Calculated properties

## the reaction H2* → 2 H* on Ru(0001) precovered with 7.9 H per nm², 1.02 nm² cell
harmonic transition-state theory on rev-vdW-DF2 results
remark: this method missed its lab check on clean surfaces' barriers
log10 of the forward rate constant in s⁻¹ at 200 °C: 12.6
log10 of the forward rate constant in s⁻¹ at 300 °C: 12.8
log10 of the forward rate constant in s⁻¹ at 400 °C: 12.9
300 °C reverse rate constant per site at unit coverages, log10(k/s⁻¹): 7.1
log₁₀ of the reaction probability per gas-surface collision at 300 °C, without blocking by the layer: 0.0